V₂HfBaO₈ in P3̄m1, +2% biaxial strain parallel to (101̄0) by LDA → elastic strain energy 4.096 meV/atom, mean in-plane normal stress in the tension-positive convention 1.989 GPa
BaGeAs2O8 in C2/m, -3% biaxial strain in the (001) plane by rMS-RPBEl → elastic strain energy 16.15 meV/atom, mean in-plane normal stress in the tension-positive convention -5.536 GPa
delta-hafnium nitride, strained +1.8% in shear between [110] and [001] by PET-OMAD-S (machine-learned potential) → elastic strain energy 1.425 meV/atom, shear stress component 2.191 GPa
ordered In₀.₅Al₀.₅N in R3̄m, +3.6% biaxial (0001) strain at constant perpendicular cell length by PET-OMAD-S+D3(BJ) (machine-learned potential) → elastic strain energy 42.76 meV/atom, mean in-plane normal stress in the tension-positive convention 16.88 GPa